Calculated properties

1. orthorhombic Ni2Si (space group Pnma), Ar at a vacancy trap on the Ni sublattice, lowest-energy Ni site, Ar coordinated by 10 Ni and 6 Si: r2SCAN vibrational energy ħω of Ar in the fixed host (lowest of three modes) 24 meV, vibrational energy ħω of Ar in the fixed host (middle of three modes) 28 meV, vibrational energy ħω of Ar in the fixed host (highest of three modes) 29 meV